Simulation summary

According to DFT-PBEsol, Co at the Σ7 (321)[-111] symmetric tilt grain boundary in fcc Cu (one solute atom per 0.96 nm²) (remark: the same calculation in r2SCAN missed its lab check) has a segregation energy from a substitutional site in bulk Cu (negative if bound) (most stable site) of 0.00 eV.